DFT results

## baddeleyite-type HfO2, N atom occupying an O lattice site neighboring a N atom occupying an O lattice site (N_{O}–N_{O}), charge -1, spin 1/2, on the O site with 4 Hf at a mean 2.20 Å and the O site with 4 Hf at a mean 2.20 Å, about Ci symmetry, nucleus: Hf with 6 O at 2.04 to 2.26 Å and 1 N at 2.17 Å, 2.17 Å from the atom with the most spin, mean of 2 alike
r2SCAN on HSE06 geometries results
remark: this charge is never the stable one; the isotropic part lacks core polarization
¹⁷⁷Hf isotropic hyperfine parameter a_iso: 10.1 MHz
axial hyperfine constant b of hafnium-177 with A∥ = a + 2b: 2.13 MHz